Computed values

At the hybrid DFT (HSE06) level, the carbon-gallium pair (C_N–Ga_Al) in 2H-AlN (charge +1, spin 1, about C1 symmetry, nucleus: N with 4 Al at 1.85 to 1.93 Å, 3.14 Å from the atom with the most spin) shows a nitrogen-14 hyperfine interaction tensor eigenvalue closest to zero of 0.30 MHz, a ¹⁴N principal hyperfine coupling constant (middle by magnitude) of 0.34 MHz, a ¹⁴N HFC tensor principal value of greatest magnitude of 5.32 MHz and a core-polarization contribution to the ¹⁴N isotropic hyperfine coupling constant of -1.54 MHz.